Simulation summary

With DFT-PBEsol, we obtain for neutral antisite Co on the Zr sublattice in ZrFeCoGa [F-43m] (32-atom cell) a density of states within about 0.4 eV of the Fermi energy of 0.733 states/eV per atom, a spin polarization P close to the Fermi level of -4.21 %, a total magnetization of the cell of 3.142 Bohr magnetons and a largest single-site spin moment (m_max) of 1.523 Bohr magnetons.